Computed values

IrAgCu2 (P2/m) was studied in DFT (PBEsol), where its atomic volume equals 13.5 Å^3/atom.
La3Pd4Cu4 (Immm, orthorhombic) was studied in SevenNet-0 (machine-learned potential), where its atomic volume equals 19.8 Å^3/atom.